Computed values

1. amorphous In-Ga-Zn oxide (In:Ga:Zn = 3:1:2), O atom (neighbours Ga at 1.82 Å (which has 4 O), Zn at 1.91 Å (4 O), In at 2.13 Å (6 O)), defect-free, quenched sample 7, 1 eV broadening, energy scale calibrated to ZnO's measured peak: r2SCAN with half a core hole (remark: not checked against measurements; a learned potential made the glass) peak absorption cross section at the oxygen K edge (1st peak out of 2) 0.79 Mb, peak absorption cross section at the oxygen K edge (2nd peak out of 2) 1.27 Mb
2. amorphous gallium-zinc oxide (1:2 Ga:Zn), O atom (neighbours Ga at 1.93 Å (which has 4 O), Ga at 1.97 Å (4 O), Zn at 2.05 Å (4 O), Ga at 2.08 Å (4 O); 2.69 Å from the defect) at an O vacancy (charge +2; the missing O was bonded to 2 Ga and 2 Zn; nearest metals Ga at 2.1 Å, Zn at 2.4 Å, Zn at 2.8 Å, Ga at 3.0 Å and Zn at 3.4 Å), broadening width 1 eV, energies corrected to reproduce the experimental peak in ZnO: r2SCAN with a full core hole (remark: not checked against measurements; a learned potential made the glass; includes a lasting rearrangement of the glass) peak absorption cross section at the oxygen K edge (1st peak out of 3) 1.51 Mb, peak absorption cross section at the oxygen K edge (2nd peak out of 3) 1.21 Mb, σ$_{abs}$ at the 3rd of 3 O K-edge peaks 0.42 Mb
3. amorphous multicomponent oxide with In, Ga and Zn cations in a mole ratio of 1:1:2, O atom (neighbours Ga at 1.91 Å (which has 3 O), Zn at 2.11 Å (4 O), In at 2.12 Å (5 O), In at 2.31 Å (6 O); 2.36 Å from the defect) at an O vacancy (charge 0; the missing O was bonded to 1 In, 1 Ga and 1 Zn; nearest metals Ga at 1.4 Å, In at 1.8 Å, Zn at 2.4 Å, Zn at 3.2 Å and Zn at 3.3 Å), broadening width 1 eV, energies corrected to reproduce the experimental peak in ZnO: r2SCAN with half a core hole (remark: not checked against measurements; a learned potential made the glass) peak absorption cross section at the oxygen K edge (1st peak out of 4) 0.77 Mb, peak absorption cross section at the oxygen K edge (2nd peak out of 4) 1.09 Mb, σ$_{abs}$ at the 3rd of 4 O K-edge peaks 1.05 Mb, oxygen K-edge X-ray absorption cross section at peak 4 of 4 0.44 Mb
4. amorphous indium-zinc oxide (2:1 In:Zn), O atom (neighbours In at 2.12 Å (which has 5 O), In at 2.13 Å (5 O), In at 2.18 Å (5 O)), quenched, defect-free, sample ID 5, 1 eV broadening applied, energy calibrant: measured ZnO peak: r2SCAN with half a core hole (remark: not checked against measurements; a learned potential made the glass) peak absorption cross section at the oxygen K edge (1st peak out of 2) 1.05 Mb, peak absorption cross section at the oxygen K edge (2nd peak out of 2) 1.13 Mb
5. amorphous In-Zn oxide (In:Zn = 5:1), O atom (of a hydroxyl; neighbours In at 2.27 Å (which has 5 O), In at 2.39 Å (6 O), In at 2.43 Å (6 O); H at 0.976 Å; 0.98 Å from the defect) at interstitial H (charge +1; as a hydroxyl; nearest metals In at 2.4 Å, In at 2.5 Å, In at 2.6 Å, In at 2.8 Å and In at 3.3 Å), 1 eV broadening, energy scale calibrated to ZnO's measured peak: LAK with a full core hole on r2SCAN geometries (remark: not checked against measurements; a learned potential made the glass) peak absorption cross section at the oxygen K edge (1st peak out of 2) 1.26 Mb, peak absorption cross section at the oxygen K edge (2nd peak out of 2) 0.89 Mb
6. InGaZnO$_{4}$ in a low-density amorphous state at 5.24 g/cm³, O atom (neighbours Ga at 1.82 Å (which has 5 O), Ga at 1.89 Å (4 O), In at 2.09 Å (5 O)), quenched configuration 7, free of defects, after an energy-lowering rearrangement, broadening width 1 eV, measured ZnO peak used as the energy calibration standard: LAK with a full core hole on r2SCAN geometries (remark: not checked against measurements; a learned potential made the glass) peak absorption cross section at the oxygen K edge (1st peak out of 2) 0.81 Mb, peak absorption cross section at the oxygen K edge (2nd peak out of 2) 1.18 Mb
7. amorphous gallium-zinc oxide (2:1 Ga:Zn), O atom (neighbours Ga at 1.90 Å (which has 4 O), Ga at 1.91 Å (4 O), Ga at 1.92 Å (4 O)), quenched, defect-free, sample ID 7, 1 eV broadening applied, energy calibrant: measured ZnO peak: r2SCAN with half a core hole (remark: not checked against measurements; a learned potential made the glass) peak absorption cross section at the oxygen K edge (1st peak out of 2) 1.45 Mb, peak absorption cross section at the oxygen K edge (2nd peak out of 2) 1.30 Mb
8. amorphous gallium-zinc oxide (1:1 Ga:Zn), O atom (neighbours Ga at 1.86 Å (which has 4 O), Ga at 1.89 Å (4 O), Zn at 1.96 Å (4 O); 3.16 Å from the defect) at an O vacancy (charge +2; the missing O was bonded to 2 Ga and 1 Zn; nearest metals Zn at 2.7 Å, Ga at 2.7 Å, Ga at 3.1 Å, Zn at 3.7 Å and Ga at 3.8 Å), broadening width 1 eV, energies corrected to reproduce the experimental peak in ZnO: r2SCAN with half a core hole (remark: not checked against measurements; a learned potential made the glass) peak absorption cross section at the oxygen K edge (1st peak out of 3) 1.27 Mb, peak absorption cross section at the oxygen K edge (2nd peak out of 3) 1.04 Mb, σ$_{abs}$ at the 3rd of 3 O K-edge peaks 0.53 Mb
9. amorphous indium-gallium oxide (1:5 In:Ga), O atom (neighbours Ga at 1.86 Å (which has 4 O), Ga at 1.91 Å (4 O), Ga at 2.03 Å (4 O); 1.69 Å from the defect) at an O vacancy (charge +2; the missing O was bonded to 3 Ga; nearest metals Ga at 2.2 Å, Ga at 2.3 Å, Ga at 2.3 Å, Ga at 3.4 Å and In at 3.4 Å), broadening width 1 eV, energies corrected to reproduce the experimental peak in ZnO: r2SCAN with half a core hole (remark: not checked against measurements; a learned potential made the glass) peak absorption cross section at the oxygen K edge (1st peak out of 3) 1.42 Mb, peak absorption cross section at the oxygen K edge (2nd peak out of 3) 0.77 Mb, σ$_{abs}$ at the 3rd of 3 O K-edge peaks 0.54 Mb
10. amorphous multicomponent oxide with In, Ga and Zn cations in a mole ratio of 1:3:2, O atom (of a hydroxyl; neighbours In at 2.09 Å (which has 5 O), In at 2.16 Å (6 O); H at 0.986 Å; 0.99 Å from the defect) at interstitial H (charge +1; as a hydroxyl; nearest metals Ga at 2.4 Å, In at 2.5 Å, In at 2.5 Å, Zn at 2.7 Å and Ga at 2.9 Å), broadening width 1 eV, energies corrected to reproduce the experimental peak in ZnO: LAK with a full core hole on r2SCAN geometries (remark: not checked against measurements; a learned potential made the glass) peak absorption cross section at the oxygen K edge (1st peak out of 4) 0.64 Mb, peak absorption cross section at the oxygen K edge (2nd peak out of 4) 1.18 Mb, σ$_{abs}$ at the 3rd of 4 O K-edge peaks 1.01 Mb, oxygen K-edge X-ray absorption cross section at peak 4 of 4 0.43 Mb
11. amorphous In-Ga-Zn oxide (In:Ga:Zn = 1:4:1), O atom (neighbours Ga at 1.82 Å (which has 4 O), Ga at 1.87 Å (5 O), Zn at 1.94 Å (4 O)), defect-free, quenched sample 6, 1 eV broadening, energy scale calibrated to ZnO's measured peak: LAK with a full core hole on r2SCAN geometries (remark: not checked against measurements; a learned potential made the glass) peak absorption cross section at the oxygen K edge (1st peak out of 4) 0.94 Mb, peak absorption cross section at the oxygen K edge (2nd peak out of 4) 0.81 Mb, σ$_{abs}$ at the 3rd of 4 O K-edge peaks 0.52 Mb, oxygen K-edge X-ray absorption cross section at peak 4 of 4 0.42 Mb
12. amorphous multicomponent oxide with In, Ga and Zn cations in a mole ratio of 3:1:1, O atom (of a hydroxyl; neighbours In at 2.21 Å (which has 6 O), In at 2.23 Å (6 O), In at 2.29 Å (6 O); H at 0.972 Å; 0.97 Å from the defect) at interstitial H (charge +1; as a hydroxyl; nearest metals In at 2.6 Å, In at 2.6 Å, In at 2.6 Å, Ga at 2.7 Å and In at 2.8 Å), broadening width 1 eV, energies corrected to reproduce the experimental peak in ZnO: r2SCAN with half a core hole (remark: not checked against measurements; a learned potential made the glass; includes a lasting rearrangement of the glass) peak absorption cross section at the oxygen K edge (1st peak out of 2) 1.24 Mb, peak absorption cross section at the oxygen K edge (2nd peak out of 2) 1.09 Mb